{"formula": "MgCu2 Laves phase", "xc": "r2SCAN", "bulk modulus B_0 [GPa]": 104, "lab value": "bulk modulus = 87.99 GPa (298 K, adiabatic)"}
{"formula": "F2 Gd3 O4 Rb1", "sg": "P-3m1, No. 164", "xc": "r2SCAN+rVV10", "ρ_calc [g cm⁻³]": 6.94, "energy above the convex hull of competing phases [meV per atom]": 87, "cohesive energy [eV atom⁻¹]": 6.32}
{"formula": "copper zinc titanium sulfide (Cu2ZnTiS4)", "sg": "P-42m, No. 111", "xc": "r2SCAN", "ΔE_f [eV atom⁻¹]": -0.82}
{"formula": "Lu2Fe3Co intermetallic", "sg": "R-3m, No. 166", "xc": "PBE", "V/N [Å3/atom]": 15.3}
{"formula": "TaFeCoAl intermetallic", "sg": "F-43m, No. 216", "xc": "r2SCAN", "ΔE_f [eV atom⁻¹]": -0.38}
{"formula": "uranium tungsten carbide (U2WC3)", "sg": "P-3m1, No. 164", "xc": "r2SCAN", "maximum local moment m_max [μB]": 0.95, "net magnetization [T]": 0.00, "absolute DOS spin polarization at E_F [%]": 0.0, "magnetic energy difference ΔE = E_other − E_FM (lowest-energy other order) [meV per magnetic atom]": -23}
{"formula": "silver ruthenium niobium oxide (Ag2RuNbO6)", "sg": "R-3, No. 148", "xc": "r2SCAN", "ρ_calc [g cm⁻³]": 6.41}
{"formula": "potassium oxide (K2O)", "sg": "Fd-3m, No. 227", "xc": "HSE06", "calculated VBM–CBM gap [eV]": 1.13}
{"formula": "strontium hafnium oxide (Sr4Hf3O10)", "sg": "I4/mmm, No. 139", "xc": "r2SCAN", "total magnetic moment per atom [Bohr magnetons per atom]": 0.00}
{"formula": "rubidium titanium telluride (Rb4TiTe4)", "sg": "I-42m, No. 121", "xc": "r2SCAN+rVV10", "ΔE_f [eV atom⁻¹]": -1.03}
{"formula": "Ba3TiTc2O9", "sg": "P-3m1", "xc": "r2SCAN", "ΔE_f [eV atom⁻¹]": -2.75}
{"formula": "PaTl3 intermetallic", "sg": "Pm-3m, No. 221", "xc": "r2SCAN", "V/N [Å3/atom]": 26.7}